First-principles data

1. Rb2AcUSe4 (P2/m): r2SCAN+rVV10 E$_f$ -1.84 eV per atom
2. O$_{14}$S$_2$Sm$_2$Te$_2$Zn (P$\bar{1}$, triclinic): r²SCAN E$_f$ -2.07 eV per atom
3. C$_6$H$_{10}$N$_8$S$_2$ (C2/c, monoclinic): r2SCAN+rVV10 E$_f$ 0.07 eV per atom
4. Cu$_2$O$_{10}$P$_2$Pu (C2/m, monoclinic): r2SCAN+U E$_f$ -2.19 eV per atom
5. Am$_4$Se$_5$Sm (R$\bar{3}$m, rhombohedral): r2SCAN+rVV10 E$_f$ -2.12 eV per atom
6. LaSn$_2$Zn$_2$ (Cmcm, orthorhombic): r²SCAN E$_f$ -0.41 eV per atom
7. CTe$_2$V$_2$ (R$\bar{3}$m, rhombohedral): r2SCAN+rVV10 E$_f$ -0.42 eV per atom
8. Br$_6$LiNp (R$\bar{3}$, rhombohedral): r2SCAN+rVV10 E$_f$ -1.40 eV per atom
9. NbSc$_2$ (C2/m, monoclinic): r²SCAN E$_f$ 0.08 eV per atom
10. Ba$_7$N$_2$Sn$_3$ (Cmmm, orthorhombic): r²SCAN E$_f$ -0.74 eV per atom
11. NiPdRhZr (Pmmm, orthorhombic): r²SCAN E$_f$ -0.66 eV per atom
12. La4BiAs2Se (P2/m): r2SCAN+rVV10 E$_f$ -1.82 eV per atom
13. Cl$_6$Cs$_2$InRb$_3$ (C2/m, monoclinic): r2SCAN+rVV10 E$_f$ -2.05 eV per atom
14. La$_4$Mg$_5$Sn$_6$ (Cmc2$_1$, orthorhombic): r²SCAN E$_f$ -0.69 eV per atom
15. MnFeCoAl (F-43m): r²SCAN E$_f$ -0.17 eV per atom
16. GeHfRhRu (I$\bar{4}$m2, tetragonal): r²SCAN E$_f$ -0.71 eV per atom